DFT results

Within DFT-r2SCAN, Fe3Ga2 (#12) is found to have a magnetic moment of 1.50 μB per atom.